Calculated properties

[RPBE//rev-vdW-DF2] reaction Al(N(CH3)2)2(EtCp)* → Al(N(CH3)2)2* + (EtCp)* on Al-terminated RuAl(100): reaction barrier measured from the adsorbed reactant = 0.35 eV, apparent activation energy relative to the gas-phase reactant = -0.61 eV